Calculated properties

We ran r2SCAN+U on KFeCr2O8 (P-3) and found that its energy above the convex hull is 5 meV/atom and its D_calc is 3.10 g cm⁻³.
When Eu2SiO3Cl2 (I4/m) is calculated with r2SCAN meta-GGA, the number of electrons in occupied 2p states per O atom is 4.7, the occupied O 2p band center relative to the valence band maximum is -6.58 eV, the number of electrons in occupied 3p states per Cl atom is 5.4 and the occupied Cl 3p band center relative to the valence band maximum is -5.69 eV.